ferroelectric t-BaTiO3(001) (P4mm) between (001)-oriented chromium plates with no voltage across them, TiO2-terminated film of 17 cation planes, bcc Cr electrodes coherently strained to the film, sharp interfaces, monodomain
functional: PBEsol in Quantum ESPRESSO on r²SCAN+rVV10 geometries
remark: the same calculation in HSE06 missed its lab check; sensitive to spin; carriers spilled into the film in r2SCAN+rVV10, so barriers and fields reflect a pinned band edge, not the interface
conduction-band offset from the electrode Fermi level (P away from the interface): 0.43 eV
n-type SBH (polarization into the interface): -0.15 eV
hole Schottky barrier height with polarization pointing away from the interface: 1.39 eV
hole Schottky barrier height with polarization pointing toward the interface: 1.96 eV

shorted FeCAP made of (001)-oriented Pca21 Hf0.5Zr0.5O2 and (111)-oriented, titanium-terminated TiN electrodes, N = 8 cation planes, ordered alloy, strained rock-salt TiN fitted to the film, atomically sharp single-domain model, polarization referenced to cubic fluorite, Pt replacing the electrode metal in the plane touching the top interface, polarization directed away from the top interface
functional: TASK on r²SCAN+rVV10 geometries
remark: the same calculation in HSE06 missed its lab check; an electrode reconstructed; the film became distorted at an interface
conduction-band offset from the electrode Fermi level (P away from the interface): 3.02 eV
n-type SBH (polarization into the interface): 0.76 eV
hole Schottky barrier height with polarization pointing away from the interface: 2.29 eV
hole Schottky barrier height with polarization pointing toward the interface: 4.55 eV

short-circuited Ru(0001)/ZrO2(111)/Ru(0001) capacitor with a polar Pca2_1 film, 6 cation planes thick, hcp Ru strained to fit the film, abrupt single-domain model, polarization counted from cubic fluorite, with 1/2 O removed and 1/2 N added for each outermost cation at its top interface, polarized toward the top interface
functional: PBEsol with a finer k-mesh on r²SCAN+rVV10 geometries
remark: the same calculation in HSE06 missed its lab check
conduction-band offset from the electrode Fermi level (P away from the interface): 1.34 eV
n-type SBH (polarization into the interface): 1.25 eV
hole Schottky barrier height with polarization pointing away from the interface: 2.47 eV
hole Schottky barrier height with polarization pointing toward the interface: 2.57 eV

shorted ferroelectric capacitor with P4mm KNbO3(001) meeting the terminal Ni plane of NiAl(001) at both interfaces, 16 cation planes thick, ending in NbO2 below and KO above, CsCl-type NiAl strained to fit the film, abrupt single-domain model, polarized toward the top interface, reached by spontaneous reversal from the opposite polarity
functional: PBEsol on r²SCAN+rVV10 geometries
remark: the same calculation in HSE06 missed its lab check; sensitive to the k-mesh; carriers spilled into the film in r2SCAN+rVV10, so barriers and fields reflect a pinned band edge, not the interface
conduction-band offset from the electrode Fermi level (P away from the interface): -0.07 eV
n-type SBH (polarization into the interface): -0.18 eV
hole Schottky barrier height with polarization pointing away from the interface: 1.62 eV
hole Schottky barrier height with polarization pointing toward the interface: 1.73 eV

a shorted capacitor of wurtzite Al0.67Sc0.33N (0001) between W(110) electrodes, 8 cation planes thick, ordered alloy with zigzag chains of the rarer cation, bcc W strained to fit the film, abrupt single-domain model, with 1/3 N removed for each outermost cation at its top interface, polarized away from the top interface
functional: PBEsol with a finer k-mesh on r²SCAN+rVV10 geometries
remark: the same calculation in HSE06 missed its lab check
conduction-band offset from the electrode Fermi level (P away from the interface): 0.73 eV
n-type SBH (polarization into the interface): 1.20 eV
hole Schottky barrier height with polarization pointing away from the interface: 2.11 eV
hole Schottky barrier height with polarization pointing toward the interface: 1.64 eV

Pt(111)/Pca2_1-Hf0.5Zr0.5O2(111)/Pt(111) junction in short circuit, 6 cation planes thick, ordered alloy, fcc Pt strained to fit the film, abrupt single-domain model, polarization counted from cubic fluorite, with Ta in place of all the outermost cations and 1/2 O added for each outermost cation at its top interface, polarized away from the top interface
functional: r²SCAN+rVV10
remark: the same calculation in HSE06 missed its lab check; an electrode reconstructed
conduction-band offset from the electrode Fermi level (P away from the interface): 1.76 eV
n-type SBH (polarization into the interface): 2.35 eV
hole Schottky barrier height with polarization pointing away from the interface: 2.79 eV
hole Schottky barrier height with polarization pointing toward the interface: 2.20 eV

shorted FeCAP made of (001)-oriented Pca21 HfO2 and (111)-oriented, titanium-terminated TiN electrodes, 8 cation planes thick, rock-salt TiN strained to fit the film, abrupt single-domain model, polarization counted from cubic fluorite, with 1/2 F added for each outermost cation at its top interface, polarized toward the top interface
functional: PBEsol on r²SCAN+rVV10 geometries
remark: the same calculation in HSE06 missed its lab check
conduction-band offset from the electrode Fermi level (P away from the interface): 0.89 eV
n-type SBH (polarization into the interface): 0.66 eV
hole Schottky barrier height with polarization pointing away from the interface: 3.49 eV
hole Schottky barrier height with polarization pointing toward the interface: 3.71 eV

a shorted capacitor of polar (Pca21) Hf0.5Zr0.5O2 (001) between Ti-ended TiB2(0001) electrodes, 8 cation planes thick, ordered alloy, AlB2-type TiB2 strained to fit the film, abrupt single-domain model, polarization counted from cubic fluorite
functional: PBEsol on r²SCAN+rVV10 geometries
remark: the same calculation in HSE06 missed its lab check; a band edge is near the Fermi level in r2SCAN+rVV10, so carriers may spill into the film; electrons in the film probably pin an interface's barrier
n-type SBH (polarization into the interface): 0.15 eV

wurtzite Al0.67Sc0.33N(0001) capacitor with short-circuited Mo(110) electrodes, 8 cation planes thick, ordered alloy with zigzag chains of the rarer cation, bcc Mo strained to fit the film, abrupt single-domain model, with 1 N removed and 1 O added for each outermost cation at its top interface, polarized away from the top interface
functional: RPBE on r²SCAN+rVV10 geometries
remark: the same calculation in HSE06 missed its lab check
conduction-band offset from the electrode Fermi level (P away from the interface): 0.87 eV
n-type SBH (polarization into the interface): 1.30 eV
hole Schottky barrier height with polarization pointing away from the interface: 2.19 eV
hole Schottky barrier height with polarization pointing toward the interface: 1.76 eV

short-circuited Ru(0001)/Hf0.5Zr0.5O2(111)/Ru(0001) capacitor with a polar Pca2_1 film, 6 cation planes thick, ordered alloy, hcp Ru strained to the oxide's in-plane lattice, abrupt single-domain model, P relative to fluorite (cubic), top Ru electrode with its interface plane replaced by W, P toward the top interface
functional: PBEsol with a finer k-mesh on r²SCAN+rVV10 geometries
remark: the same calculation in HSE06 missed its lab check; the film became distorted at an interface
conduction-band offset from the electrode Fermi level (P away from the interface): 1.49 eV
n-type SBH (polarization into the interface): 1.05 eV
hole Schottky barrier height with polarization pointing away from the interface: 2.53 eV
hole Schottky barrier height with polarization pointing toward the interface: 2.96 eV

wurtzite Al0.67Sc0.33N(0001) capacitor with short-circuited Pt(111) electrodes, 8 cation planes thick, ordered alloy with zigzag chains of the rarer cation, fcc Pt strained to fit the film, abrupt single-domain model, with 1 N removed and 1 O added for each outermost cation at its top interface, polarized toward the top interface
functional: LDA on r²SCAN+rVV10 geometries
remark: the same calculation in HSE06 missed its lab check; a band edge is near the Fermi level in r2SCAN+rVV10, so carriers may spill into the film
conduction-band offset from the electrode Fermi level (P away from the interface): 1.24 eV
n-type SBH (polarization into the interface): -0.26 eV
hole Schottky barrier height with polarization pointing away from the interface: 1.05 eV
hole Schottky barrier height with polarization pointing toward the interface: 2.56 eV

wurtzite GaN(0001) capacitor with short-circuited V(110) electrodes, 8 cation planes, bcc V adopting the film's in-plane lattice, monodomain film
functional: LDA on r²SCAN+rVV10 geometries
remark: the same calculation in HSE06 missed its lab check; an interface reacted; a band edge is near the Fermi level in r2SCAN+rVV10, so carriers may spill into the film; in GaN, electron barriers came out too high and hole barriers too low
conduction-band offset from the electrode Fermi level (P away from the interface): -0.09 eV
n-type SBH (polarization into the interface): 0.95 eV
hole Schottky barrier height with polarization pointing away from the interface: 2.03 eV
hole Schottky barrier height with polarization pointing toward the interface: 0.99 eV

a shorted capacitor of polar (Pca21) HfO2 (111) between Ru(0001) electrodes, 6 cation planes thick, hcp Ru strained to fit the film, abrupt single-domain model, polarization counted from cubic fluorite, with 1 O added for each outermost cation at its top interface, polarized away from the top interface
functional: PBEsol with a finer k-mesh on r²SCAN+rVV10 geometries
remark: the same calculation in HSE06 missed its lab check
conduction-band offset from the electrode Fermi level (P away from the interface): 2.53 eV
n-type SBH (polarization into the interface): 2.00 eV
hole Schottky barrier height with polarization pointing away from the interface: 1.76 eV
hole Schottky barrier height with polarization pointing toward the interface: 2.29 eV

a shorted capacitor of polar (Pca21) Hf0.5Zr0.5O2 (001) between W(110) electrodes, 8 cation planes thick, ordered alloy, bcc W strained to fit the film, abrupt single-domain model, polarization counted from cubic fluorite, with 1/2 F added for each outermost cation at its top interface, polarized toward the top interface
functional: LDA on r²SCAN+rVV10 geometries
remark: the same calculation in HSE06 missed its lab check
n-type SBH (polarization into the interface): 1.81 eV

P4mm KNbO3(001) slab between two SrO-terminated SrNbO3(001) electrodes held at the same potential, 17 cation planes thick, ending in NbO2, cubic perovskite SrNbO3 strained to fit the film, started as one domain, polarity named as it started
functional: HSE06 band edges on the r²SCAN+rVV10 line-up
remark: this method missed its lab check; the film split into two opposed domains, so its polarization and field are only means; sensitive to the k-mesh; carriers spilled into the film in r2SCAN+rVV10, so barriers and fields reflect a pinned band edge, not the interface; rough, as the potential in the film isn't linear
conduction-band offset from the electrode Fermi level (P away from the interface): -0.26 eV
n-type SBH (polarization into the interface): -0.16 eV
hole Schottky barrier height with polarization pointing away from the interface: 3.15 eV
hole Schottky barrier height with polarization pointing toward the interface: 3.04 eV

shorted FeCAP made of (001)-oriented Pca21 Hf0.5Zr0.5O2 and (100)-oriented, oxygen-terminated IrO2 electrodes, 8 cation planes thick, ordered alloy, rutile IrO2 strained to fit the film, abrupt single-domain model, polarization counted from cubic fluorite, with 1 O removed for each outermost cation at its top interface, polarized toward the top interface
functional: spin-polarized r²SCAN+rVV10 on geometries relaxed without spin
remark: the same calculation in HSE06 missed its lab check; some inner layers became tetragonal or distorted; an electrode reconstructed
conduction-band offset from the electrode Fermi level (P away from the interface): 3.60 eV
n-type SBH (polarization into the interface): 1.66 eV
hole Schottky barrier height with polarization pointing away from the interface: 1.01 eV
hole Schottky barrier height with polarization pointing toward the interface: 2.95 eV

shorted capacitor of tetragonal (P4mm) BaTiO3 (001) on SrO-ended SrRuO3(001) and under TiN(001), 17 cation planes thick, ending in TiO2, cubic perovskite SrRuO3 and rock-salt TiN strained to fit the film, abrupt single-domain model, polarized away from the top interface, reached by spontaneous reversal from the opposite polarity
functional: PBEsol on r²SCAN+rVV10 geometries
remark: the same calculation in HSE06 missed its lab check; the top electrode is strained by up to 6.1%; sensitive to spin; carriers spilled into the film in r2SCAN+rVV10, so barriers and fields reflect a pinned band edge, not the interface
conduction-band offset from the electrode Fermi level (P away from the interface): -0.04 eV
n-type SBH (polarization into the interface): -0.02 eV
hole Schottky barrier height with polarization pointing away from the interface: 1.87 eV
hole Schottky barrier height with polarization pointing toward the interface: 1.85 eV

a shorted capacitor of polar (Pca21) Hf0.5Zr0.5O2 (001) between Mo(110) electrodes, 8 cation planes thick, ordered alloy, bcc Mo strained to fit the film, abrupt single-domain model, polarization counted from cubic fluorite, with W in place of the metal of the electrode's first plane at its top interface, polarized toward the top interface
functional: TASK on r²SCAN+rVV10 geometries
remark: the same calculation in HSE06 missed its lab check
conduction-band offset from the electrode Fermi level (P away from the interface): 1.89 eV
n-type SBH (polarization into the interface): 2.36 eV
hole Schottky barrier height with polarization pointing away from the interface: 3.46 eV
hole Schottky barrier height with polarization pointing toward the interface: 2.99 eV

shorted ferroelectric capacitor with P4mm KNbO3(001) meeting the terminal Rh plane of RhAl(001) at both interfaces, 16 cation planes thick, ending in NbO2 below and KO above, CsCl-type RhAl strained to fit the film, abrupt single-domain model, polarized toward the top interface, reached by spontaneous reversal from the opposite polarity
functional: TASK on r²SCAN+rVV10 geometries
remark: the same calculation in HSE06 missed its lab check; the electrode is strained by up to 5.6%; sensitive to the k-mesh; carriers spilled into the film in r2SCAN+rVV10, so barriers and fields reflect a pinned band edge, not the interface
conduction-band offset from the electrode Fermi level (P away from the interface): 0.13 eV
n-type SBH (polarization into the interface): -0.18 eV
hole Schottky barrier height with polarization pointing away from the interface: 2.31 eV
hole Schottky barrier height with polarization pointing toward the interface: 2.62 eV

a shorted capacitor of wurtzite Al0.67Sc0.33N (0001) between Co(0001) electrodes, 8 cation planes thick, ordered alloy with zigzag chains of the rarer cation, hcp Co strained to fit the film, abrupt single-domain model
functional: RPBE on r²SCAN+rVV10 geometries
remark: the same calculation in HSE06 missed its lab check; an electrode reconstructed
conduction-band offset from the electrode Fermi level (P away from the interface): 1.27 eV
n-type SBH (polarization into the interface): 1.36 eV
hole Schottky barrier height with polarization pointing away from the interface: 1.69 eV
hole Schottky barrier height with polarization pointing toward the interface: 1.61 eV

shorted FeCAP made of (001)-oriented Pca21 Hf0.5Zr0.5O2 and (111)-oriented, tantalum-terminated TaN electrodes, 8 cation planes thick, ordered alloy, rock-salt TaN strained to fit the film, abrupt single-domain model, polarization counted from cubic fluorite, with 1/2 O removed and 1/2 F added for each outermost cation at its top interface, polarized away from the top interface
functional: r²SCAN+rVV10
remark: the same calculation in HSE06 missed its lab check
conduction-band offset from the electrode Fermi level (P away from the interface): 1.21 eV
n-type SBH (polarization into the interface): 1.77 eV
hole Schottky barrier height with polarization pointing away from the interface: 3.42 eV
hole Schottky barrier height with polarization pointing toward the interface: 2.86 eV

wurtzite-phase ZnO (0001) layer between two grounded Hf-terminated HfN (111) contacts, single-domain film of 8 cation layers, rocksalt HfN strained to the film lattice
functional: LDA on r²SCAN+rVV10 geometries
remark: the same calculation in HSE06 missed its lab check; an interface reacted; sensitive to the k-mesh; a band edge is near the Fermi level in r2SCAN+rVV10, so carriers may spill into the film
conduction-band offset from the electrode Fermi level (P away from the interface): -0.39 eV
n-type SBH (polarization into the interface): -0.53 eV
hole Schottky barrier height with polarization pointing away from the interface: 1.14 eV
hole Schottky barrier height with polarization pointing toward the interface: 1.29 eV

wurtzite Ga0.67Sc0.33N(0001) capacitor with short-circuited Ir(111) electrodes, film: 8 cation layers, single domain, alloy ordering: zigzag minority-cation chains, electrodes: FCC Ir strained to film, interfaces: abrupt
functional: PBEsol on r²SCAN+rVV10 geometries
remark: the same calculation in HSE06 missed its lab check
conduction-band offset from the electrode Fermi level (P away from the interface): 1.49 eV
n-type SBH (polarization into the interface): 1.96 eV
hole Schottky barrier height with polarization pointing away from the interface: 1.57 eV
hole Schottky barrier height with polarization pointing toward the interface: 1.10 eV

wurtzite Zn0.67Mg0.33O(0001) capacitor with short-circuited Au(111) electrodes, film: 8 cation layers, single domain, alloy ordering: zigzag minority-cation chains, electrodes: FCC Au strained to film, interfaces: abrupt
functional: LDA on r²SCAN+rVV10 geometries
remark: the same calculation in HSE06 missed its lab check; an electrode reconstructed; a band edge may be pinned at the Fermi level
conduction-band offset from the electrode Fermi level (P away from the interface): 0.77 eV
n-type SBH (polarization into the interface): 0.26 eV
hole Schottky barrier height with polarization pointing away from the interface: 0.90 eV
hole Schottky barrier height with polarization pointing toward the interface: 1.42 eV